## Na$_3$TeF (Pm-3m), -2.4% biaxial strain in the (001) plane, other dimensions held
r2SCAN results
energy relative to the unstrained cell: 6.496 meV/atom
mean in-plane stress, positive in tension: -2.274 GPa

## Hf2TiVN (P4/mmm), on the lattice of Hf2TiTaN
MS-PBEl results
net magnetic moment: 0.0 μB per atom

## ordered Cd$_{0.75}$Zn$_{0.25}$Se$_{0.25}$Te$_{0.75}$ (R3m), -2.25% biaxial strain in the (10-10) plane, other dimensions held
HSE06 results
remark: without LO-TO splitting
highest zone-center phonon frequency: 224 cm⁻¹

## NiAg$_2$O$_2$ (R-3m)
rev-vdW-DF2 results
net magnetic moment: 0.1 μB per atom

## Zn$_4$BeSeTe$_4$ (R3m)
PBEsol results
remark: without LO-TO splitting
highest zone-center phonon frequency: 472 cm⁻¹

## Zr$_2$CN (Pmmn)
r2SCAN results
resistivity at 300 K: 13 μΩ cm

## Ca$_2$BaO$_3$ (Immm), on the lattice of BaSr2O3
PBEsol results
remark: without LO-TO splitting
highest zone-center phonon frequency: 326 cm⁻¹

## MnCuGdGe$_2$ (I-4m2)
PBEsol+SOC results
density of states within about 0.2 eV of the Fermi level: 0.529 states/eV per atom
largest spin moment on one atom: 6.789 μB
largest orbital moment on one atom, in size: 0.055 μB

## Ti$_4$N$_3$O (Cmmm)
PBEsol results
formation energy: -2.1 eV per atom

## RhBaSi$_3$ (Fmm2)
BEEF-vdW results
density of states within about 0.4 eV of the Fermi level: 0.433 states/eV per atom

## HfZr2VN4 (Pmmm)
LDA results
density of states within about 0.2 eV of the Fermi level: 0.488 states/eV per atom
largest spin moment on one atom: 0.000 μB

## Pd$_8$VTi (P4/m)
MACE-MPA-0 (machine-learned potential) results
formation energy: -0.4 eV per atom